Simulation summary

rhombohedral V<sub>3</sub>N<sub>2</sub> (vanadium nitride) (R-3c) | DFT-LDA | volume 9.4 Å³ per atom
tetragonal Ga<sub>2</sub>AlNAs<sub>2</sub> (I-4m2), pressurized to 2.5 GPa | r2SCAN meta-GGA | volume 18.0 Å³ per atom
Sb2SSeTe (P21/m), +1% (010) biaxial strain | HSEsol | computed smallest direct gap 0.679 eV
cubic RbKNaP (rubidium potassium sodium phosphide) (F-43m) | PBE0 | volume 28.5 Å³ per atom